Computed values

compound	symmetry	case	method	E_vac − E_VBM [eV]
CdGePAs(010) surface	Cc	t_film = 16.5 Å	HSE	5.5
Rh2MoO6(001) surface	P42/mnm	t_film = 4.5 Å	HISS	6.2
SrCl4(100) surface	P-1	t_film = 10.2 Å	r²SCAN	7.6
Cd5S2Se3(100) surface	I-4m2	t_film = 8.5 Å	r2SCAN+D3(BJ)	6.0